DFT results

1. H-terminated 4H-SiC(0001̄) with one H bonded to every topmost C, recoil ejection of Si from the surface, Si atom 1.70 Å below the topmost atom, with 4 Si-C bonds to the surface, recoil along the outward surface normal, 0.98 nm² cell, 0 K: PBEsol on r2SCAN geometries (remark: not checked against measurements) frozen-atom removal energy (to take neutral Si far away with every atom frozen) 13.98 eV
2. Si(111), with one H on each top Si atom, then modified (H replaced by I: 5.2 per nm²), recoil ejection of I from the surface, kick along the outward normal to the I atom, which has 1 I-Si bond to the surface and is outermost, 1.15 nm² cell at 0 K: r²SCAN (remark: this method missed its lab check on differences between elements' cohesive energies) frozen-atom removal energy (to take neutral I far away with every atom frozen) 2.75 eV
3. SiO₂(0001) (α-quartz) with 9.7 geminal silanols/nm², post-modified with 0.7 HF/nm², recoil ejection of H2O from the surface, 0 K, 1.44 nm² cell, kick of H₂O as one unit along the outward surface normal, not covalently bound, O 0.68 Å beneath the topmost atom: PBEsol on r2SCAN geometries (remark: not checked against measurements) frozen-atom removal energy (to take neutral H2O far away with every atom frozen) 0.78 eV
4. fluorinated α-Al₂O₃ (11̄02) with terminal and bridging F coverages of 8.2 and 8.2 nm⁻², recoil ejection of AlF from the surface, collective outward-normal kick to AlF, 3 Al-O and 2 Al-F surface bonds, Al 1.57 Å below the highest atom, 1.22 nm² cell, 0 K: PBEsol on r2SCAN geometries (remark: not checked against measurements) frozen-atom removal energy (to take neutral AlF far away with every atom frozen) 10.37 eV
5. F-modified Al(111) (3.6 F nm⁻² added to the bare surface), recoil ejection of AlF from the surface, kick along the outward surface normal applied to AlF as a unit, 3 Al-Al and 2 Al-F surface bonds, Al 1.57 Å beneath the topmost atom, 0.83 nm² supercell, T = 0 K: PBEsol on r2SCAN geometries (remark: the same calculation in r2SCAN missed its lab check on differences between elements' cohesive energies) frozen-atom removal energy (to take neutral AlF far away with every atom frozen) 3.60 eV
6. fluorinated monoclinic ZrO₂(001) with a bridging-F coverage of 7.5 nm⁻², recoil ejection of ZrF2 from the surface, kick along the outward normal to the entire ZrF₂ group with the ligands it shares with neighbours, 4 Zr–O and 2 F–Zr surface bonds, Zr 1.14 Å beneath the top atom, cell area 1.07 nm², 0 K: r2SCAN+rVV10 on r2SCAN geometries (remark: not checked against measurements) frozen-atom removal energy (to take neutral ZrF2 far away with every atom frozen) 17.35 eV
7. bare wurtzite ZnO(10-10), recoil ejection of Zn from the surface, kick 50° from the outward normal at a random open azimuth to the Zn atom, which has 3 Zn-O bonds to the surface and lies 0.34 Å below the highest atom, 1.34 nm² cell at 0 K: RPBE on r2SCAN geometries (remark: not checked against measurements) frozen-atom removal energy (to take neutral Zn far away with every atom frozen) 4.79 eV
8. fluorinated anatase TiO2(001), with 4.7 terminal F per nm², recoil ejection of F from the surface, 1.28 nm² slab at 0 K, outermost F launched along the outward normal, 1 bond to substrate Ti: RPBE on r2SCAN geometries (remark: not checked against measurements) frozen-atom removal energy (to take neutral F far away with every atom frozen) 5.51 eV
9. reconstructed clean m-HfO₂(001) surface, subsequently with O exchanged for 2 Cl (2.8 per nm²), recoil ejection of HfCl2 from the surface, kick along the outward normal to the entire HfCl₂ group with the ligands it shares with neighbours, 3 Hf–O and 2 Cl–Hf surface bonds, Hf 2.27 Å beneath the top atom, cell area 1.06 nm², 0 K: HSE06 on r2SCAN geometries (remark: not checked against measurements) frozen-atom removal energy (to take neutral HfCl2 far away with every atom frozen) 14.70 eV
10. Ru(0001), with a quarter layer of O in hcp hollows (2×2), recoil ejection of Ru from the surface, kick along the outward normal to the Ru atom, which has 10 Ru-Ru and 1 Ru-O bonds to the surface and lies 1.14 Å below the highest atom, 1.01 nm² cell at 0 K: r²SCAN (remark: this method missed its lab check on differences between elements' cohesive energies) frozen-atom removal energy (to take neutral Ru far away with every atom frozen) 8.58 eV
11. clean In₀.₅Ga₀.₅As(110) surface, recoil ejection of Ga from the surface, recoil of an Ga lying 0.84 Å below the topmost atom (3 Ga-As bonds to the surface) at 50° to the outward normal, random open azimuth, 1.46 nm² supercell at 0 K: RPBE on r2SCAN geometries (remark: not checked against measurements) frozen-atom removal energy (to take neutral Ga far away with every atom frozen) 4.95 eV
12. initially clean asymmetric-dimer Ge(100)-p(2×2) with O added to a coverage of 1.6 × 10¹⁴ atoms/cm², recoil ejection of Ge from the surface, kick along the outward normal to Ge, 3 Ge-Ge and 2 Ge-O bonds to the surface, 0.82 Å below the highest atom, 1.28 nm² cell at 0 K: r²SCAN (remark: this method missed its lab check on differences between elements' cohesive energies) frozen-atom removal energy (to take neutral Ge far away with every atom frozen) 7.84 eV